- the second intermediate in the aqueous cleavage of the Ge-O bond of Ge(OH)3-OH by HF, 3 further explicit waters, etchant at 1 mol/L, associative path; at this point: adduct: B3LYP-D4/C-PCM angle between the new bond and the bond to the leaving group 178 degrees